Computed values

Formula	Space group	Method	Remark	Result
manganese metavanadate	C2/m, monoclinic	r2SCAN+U	-	elastic constant (C46) 0.6 GPa
InTe$_2$Y	Pmmn, orthorhombic	r2SCAN+rVV10	-	energy above hull 61 meV/atom; cohesive energy 4.10 eV/atom; density 5.78 g/cm³; formation energy with spin-orbit coupling -1.092 eV/atom
CaPd4P2	P42/mnm	DFT-r2SCAN	-	interband ε2 (0.5 eV) 91; interband ε2 (0.75 eV) 67; interband ε2 (1 eV) 36; interband ε2 (1.25 eV) 23; interband ε2 (1.5 eV) 21; interband ε2 (2 eV) 13
AmBr2	Pnma	r2SCAN+rVV10 shifted to the HSE06 gap	-	theoretical onset above band gap 0.23 eV; onset of direct absorption at 10 per μm 2.60 eV; direct absorption at 589 nm 0.00 per μm; efficiency of an ideal solar cell 0.5 μm thick by direct absorption 12.0 %
GaHfRu	P$\bar{6}$2m, hexagonal	DFT-r2SCAN	-	mean interband ε2 from 800 to 2500 nm 32
BaGe$_3$Rh	I4mm, tetragonal	DFT-r2SCAN	-	electrons per atom (filled shells, Ba 5p) 5.9; band centre from the Fermi level (filled shells, Ba 5p) -13.08 eV; electrons per atom (filled shells, Rh 4d) 8.5; band centre from the Fermi level (filled shells, Rh 4d) -2.51 eV; electrons per atom (filled shells, Ge 4s) 1.6; band centre from the Fermi level (filled shells, Ge 4s) -8.15 eV
weberite-type Ag$_2$F$_7$FeZn	-	DFT-HSE06	-	sizes of the largest moments within atomic spheres (Fe) 4.11 μB
IrRu$_2$V	P1, triclinic	DFT-r2SCAN	-	resistivity times mean free path along worst axis 13.5 ×10⁻¹⁶ Ω m²
Ba$_2$O$_6$UV	R$\bar{3}$m, rhombohedral	r2SCAN+U	-	electron effective mass 2.60 electron masses
Ca$_2$LaN$_4$Pa	P2/m, monoclinic	DFT-HSE06	-	theoretical least direct gap 2.18 eV; theoretical band gap with spin-orbit coupling 1.95 eV; theoretical least direct gap with spin-orbit coupling 1.95 eV
La$_3$Rh$_9$Si$_2$Sn$_3$	P$\bar{6}$2m, hexagonal	DFT-r2SCAN	-	formation energy -0.8 eV per atom
Ga$_2$Mg$_3$Sr$_2$	C2/m, monoclinic	DFT-r2SCAN	metallic, and in good metals electrons carry most of the heat	bulk over shear modulus 1.53; longitudinal sound speed 4.32 km/s; transverse sound speed 2.55 km/s; mean sound speed 2.83 km/s; Debye temperature 279 K; minimum lattice thermal conductivity 0.58 W/(m K)
C$_6$H$_{14}$N$_4$O$_2$	C2/c, monoclinic	r2SCAN+rVV10	-	energy above hull 60 meV/atom; cohesive energy 4.38 eV/atom; density 1.46 g/cm³
C5H6ClN3O3	P21/c	r2SCAN+rVV10	-	distance to the next valence band 0.00 eV
CeCsP$_2$S$_6$	P2$_1$/c, monoclinic	r2SCAN+rVV10	-	bulk over shear modulus 2.30; longitudinal sound speed 3.51 km/s; transverse sound speed 1.84 km/s; mean sound speed 2.06 km/s; Debye temperature 207 K; minimum lattice thermal conductivity 0.46 W/(m K)
Ni2Cu	Immm	DFT-r2SCAN	-	daylight through a 10 nm film 24 %; width of hyperbolic range 0.00 eV; mean interband ε2 from 800 to 2500 nm 36
Ni$_4$Se$_8$Sn	F$\bar{4}$3m, cubic	DFT-r2SCAN	-	magnetic moment 0.0 μB per atom
Na2Pt3In	R-3m	DFT-r2SCAN	-	interband ε2 (3 eV) 11; interband ε2 (5 eV) 4.0
B$_{12}$BrFr$_3$H$_{12}$	R$\bar{3}$m, rhombohedral	DFT-HSE06	-	theoretical band gap 5.7 eV
Bi$_2$Sc$_6$Si	P$\bar{6}$2m, hexagonal	DFT-r2SCAN	-	electrons per atom (filled shells, Bi 6p) 4.0; band centre from the Fermi level (filled shells, Bi 6p) -3.19 eV
BaPdPtO6	P312	DFT-r2SCAN	-	quadrupole coupling size (O) 6.35 MHz; highest NQR line (O) 1.81 MHz
AuCu$_2$Ge	Pnma, orthorhombic	DFT-r2SCAN	-	unscreened plasma energy of free electrons 5.48 eV; least unscreened plasma energy over polarisations 4.61 eV; lowest plasmon 13.93 eV; plasmonic quality −ε1/ε2 at 633 nm 0.58; sunlight absorbed by an opaque piece 30 %; daylight through a 10 nm film 22 %
Br$_4$CsKMn	P2$_1$/m, monoclinic	r2SCAN+U+rVV10	-	formation energy -1.7 eV per atom
GdMnSe$_3$Tl	Cmcm, orthorhombic	r2SCAN+rVV10	-	formation energy -1.3 eV per atom